Computed values

When Bi2Ni2HfMg (space group #43) is calculated with HSE06, the calculated widest DOS gap near the Fermi level E_F is 0.233 eV and the calculated electronic gap between occupied and empty levels is 0.233 eV.

When SnAl2ZnN4 (space group #6) is calculated with DD-RSH-CAM, the calculated widest DOS gap near the Fermi level E_F is 2.682 eV and the calculated electronic gap between occupied and empty levels is 2.682 eV.

We ran PBEsol on Cu substituting for Pt in Cs2PtCl4 (space group P4/mmm) (1 in 4) (remark: doubtful) and found that its calculated widest DOS gap near the Fermi level E_F is 1.438 eV.

We ran r²SCANh on wakefieldite (VYO4) and found that its calculated widest DOS gap near the Fermi level E_F is 4.261 eV and its calculated electronic gap between occupied and empty levels is 4.261 eV. Experiment gives it a band gap of 3.8 eV.

When the neutral point defect P_Sb (site 1 of 2) in B4PAsSb2 (space group #25) (64 atoms per supercell) is calculated with HSE12, the calculated widest DOS gap near the Fermi level E_F is 1.305 eV and the calculated electronic gap between occupied and empty levels is 1.305 eV.

When AlGaB2N4 (space group #156) is calculated with rMS-RPBEl, the calculated widest DOS gap near the Fermi level E_F is 3.176 eV and the calculated electronic gap between occupied and empty levels is 3.176 eV.

When the neutral point defect V_I in Ac3O4I (space group #123) (32 atoms per supercell) is calculated with r²SCAN (remark: doubtful), the calculated widest DOS gap near the Fermi level E_F is 1.980 eV.

We ran HSE06 on the point defect Sr_Ba in UBaO4 (space group #57) (sublattice concentration 1/4) and found that its calculated widest DOS gap near the Fermi level E_F is 4.103 eV and its calculated electronic gap between occupied and empty levels is 4.103 eV.

When the neutral point defect V_Zn (site 2 of 4) in Zn2MgSe2Te (space group #156) (48 atoms per supercell) is calculated with HSE06, the calculated widest DOS gap near the Fermi level E_F is 1.585 eV and the calculated electronic gap between occupied and empty levels is 0.000 eV.

When Al4SrBaO8 (space group #162) is calculated with BEEF-vdW, the calculated widest DOS gap near the Fermi level E_F is 4.796 eV and the calculated electronic gap between occupied and empty levels is 4.796 eV.

We ran HSE06 on the neutral point defect V_Cd (site 4 of 4) in Hg3Cd4Se2Te5 (space group #1) (28 atoms per supercell) and found that its calculated widest DOS gap near the Fermi level E_F is 0.634 eV and its calculated electronic gap between occupied and empty levels is 0.000 eV.

When the point defect Pb_Al in Al2Cu2S3Se (space group #5) (sublattice concentration 1/8) is calculated with SCAN+rVV10, the calculated widest DOS gap near the Fermi level E_F is 1.504 eV and the calculated electronic gap between occupied and empty levels is 0.000 eV.

We ran r²SCAN on the neutral point defect O_i in Ga2SrO4 (space group #40) (42 atoms per supercell) (remark: doubtful) and found that its calculated widest DOS gap near the Fermi level E_F is 2.028 eV. When undoped Ga2SrO4 (phase not stated) is measured, the optical gap is 4.7 eV (optical absorption).

We ran AM05 on Al3Ga4InP8 (space group #115) and found that its calculated widest DOS gap near the Fermi level E_F is 1.381 eV and its calculated electronic gap between occupied and empty levels is 1.381 eV.

When the neutral point defect V_In (site 1 of 2) in InScN2 (space group #47) (24 atoms per supercell) is calculated with HSE06 (remark: doubtful: the moment doesn't fit the electron count, so bands are partly filled on this k-mesh), the calculated widest DOS gap near the Fermi level E_F is 1.310 eV, the calculated electronic gap between occupied and empty levels is 0.000 eV, the total magnetization of the cell is 2.5 μ_B and the largest atomic spin magnetic moment is 0.528 μ_B.

When the neutral point defect Tl_Mo (5-fold site) in Mo2TlO2Cl7 (space group #2) (24 atoms per supercell) is calculated with r²SCAN (remark: doubtful), the calculated widest DOS gap near the Fermi level E_F is 0.658 eV.